{"compound": "clean Mo(110)", "system": "full inhibitor layer of benzaldehyde (bound by benzaldehyde → C7H5O* + ½ H2), 1.54 nm² cell, 2.0 molecules per nm²", "method": "r2SCAN+rVV10", "mean O-Mo bond length to the surface [angstrom]": 2.14, "mean C-Mo bond length to the surface [angstrom]": 2.42, "average Bader partial charge of the largest surface-bound fragment of a molecule [e]": -1.98, "Δμ per cell vs. the uninhibited surface (positive for positive end outward) [e Å]": 0.79}